DFT results

GGA-PBEsol gives the (105) surface of Th5AsSe4 (Immm) a work function of 2.74 eV.
r²SCAN predicts that the Hf2 N4 Ti3 (101̄2) surface (P3̄m1, trigonal) has a work function of 2.84 eV.